Computed values

According to HSE06, the Vac_Si–H_i center in 3C-carborundum in F-43m, no. 216 (3C polytype, charge 0, spin 3/2, about C3v symmetry, nucleus: Si with 4 C at 1.88 to 1.89 Å, 4.61 Å from the atom with the most spin, mean of 3 alike) (remark: a state with opposed spins is lower; not HSE06's ground state) has a Voronoi spin population of the atom of 0.007 electrons, a s contribution to the site's PAW-sphere spin magnetisation of 0.001 electrons, a p contribution to the site's PAW-sphere spin magnetisation of 0.003 electrons and a d contribution to the site's PAW-sphere spin magnetisation of 0.001 electrons.
At the HSE06 level, the point defect Cu_i in zinc-blende SiGe (an ordered alloy, charge 0, spin 1/2, about Td symmetry, nucleus: Ge with 4 Si at 2.40 to 2.43 Å and 1 Cu at 2.80 Å, 2.8 Å from the atom with the most spin, mean of 6 alike) (remark: probably depends on the cell's size) shows a Voronoi spin population of the atom of 0.009 electrons, a s contribution to the site's PAW-sphere spin magnetisation of 0.003 electrons, a p contribution to the site's PAW-sphere spin magnetisation of -0.002 electrons and a d contribution to the site's PAW-sphere spin magnetisation of 0.003 electrons.
At the r²SCAN on HSE06 geometries level, the Ga_Si–Vac_Si center in diamond cubic elemental silicon in Fd-3m, no. 227 (charge 0, spin 1/2, about Cs symmetry, nucleus: Si with 4 Si at 2.36 Å, 5.92 Å from the atom with the most spin) shows a Voronoi spin population of the atom of 0.013 electrons.
At the DD-PBE0 on HSE06 geometries level, a vacancy of O next to interstitial H in HfZrO4 in Pc (polar orthorhombic phase, Hf and Zr in alternate (001) planes, charge -2, spin 1/2, on the O site with 1 Hf and 2 Zr at a mean 2.11 Å, about C1 symmetry, nucleus: Hf with 7 O at 2.05 to 2.24 Å, 3.55 Å from the atom with the most spin) shows a Voronoi spin population of the atom of 0.003 electrons.
According to PBEsol on HSE06 geometries, the point defect N_Si in beta-trisilicon tetranitride in P63/m, no. 176 (charge 0, spin 1/2, about C1 symmetry, nucleus: Si with 4 N at 1.71 to 1.85 Å, 2.99 Å from the atom with the most spin) has a Voronoi spin population of the atom of 0.012 electrons.
According to HSE06, the point defect B_Hf in monoclinic hafnium dioxide in P21/c, no. 14 (charge +1, spin 1, about C1 symmetry, nucleus: Hf with 7 O at 2.03 to 2.20 Å, 4.39 Å from the atom with the most spin) (remark: a lower, rearranged state exists) has a Voronoi spin population of the atom of -0.014 electrons, a s contribution to the site's PAW-sphere spin magnetisation of -0.001 electrons, a p contribution to the site's PAW-sphere spin magnetisation of -0.001 electrons and a d contribution to the site's PAW-sphere spin magnetisation of -0.013 electrons.
According to HSE06, Al on Si's site next to N on O's site in alpha-quartz SiO2 in P3221 (charge +1, spin 1/2, about C1 symmetry, nucleus: Si with 4 O at 1.59 to 1.65 Å, 4.19 Å from the atom with the most spin) has a Voronoi spin population of the atom of 0.001 electrons, a s contribution to the site's PAW-sphere spin magnetisation of 0.001 electrons and a p contribution to the site's PAW-sphere spin magnetisation of 0.001 electrons.
At the HSE06 level, the point defect F_O in alpha-quartz germanium oxide in P3121, no. 152 (charge 0, spin 1/2, about C1 symmetry, nucleus: F with 1 Ge at 1.74 Å, part of the defect, 2.49 Å from the atom with the most spin) (remark: this charge is never the stable one) shows a Voronoi spin population of the atom of 0.101 electrons, a s contribution to the site's PAW-sphere spin magnetisation of 0.007 electrons and a p contribution to the site's PAW-sphere spin magnetisation of 0.046 electrons.
At the HSE06 level, a vacancy of In in zinc-blende InP in F-43m (charge -2, spin 1/2, about C3v symmetry, nucleus: P with 4 In at 2.56 to 2.58 Å, 4.08 Å from the atom with the most spin, mean of 3 alike) shows a Voronoi spin population of the atom of 0.039 electrons, a s contribution to the site's PAW-sphere spin magnetisation of 0.002 electrons and a p contribution to the site's PAW-sphere spin magnetisation of 0.022 electrons.
At the PBEsol on HSE06 geometries level, the point defect Cu_Si in sinoite (disilicon dinitride oxide) (charge -1, spin 1, about C1 symmetry, nucleus: Cu with 1 O at 1.82 Å and 3 N at 1.87 to 1.91 Å, part of the defect and with the most spin) shows a Voronoi spin population of the atom of 0.830 electrons.
At the r²SCAN on HSE06 geometries level, interstitial C in β-Ga2O3 in C2/m (charge +3, spin 1/2, about Cs symmetry, nucleus: O with 1 C at 1.37 Å and 2 Ga at 1.97 to 2.15 Å, 1.37 Å from the atom with the most spin, mean of 2 alike) (remark: this charge is never the stable one) shows a Voronoi spin population of the atom of 0.091 electrons.
According to DD-PBE0 on HSE06 geometries, the point defect N_O in cubic yttrium(III) oxide in Ia-3, no. 206 (charge +3, spin 1, about C1 symmetry, nucleus: Y with 6 O at 2.13 to 2.63 Å, 3.39 Å from the atom with the most spin) (remark: this charge is never the stable one) has a Voronoi spin population of the atom of 0.005 electrons.
At the r²SCAN on HSE06 geometries level, the point defect Cl_C in diamond (carbon) (charge -2, spin 1/2, about Cs symmetry, nucleus: C with 3 C at 1.48 to 1.49 Å and 1 Cl at 2.06 Å, with the most spin) shows a Voronoi spin population of the atom of 0.510 electrons.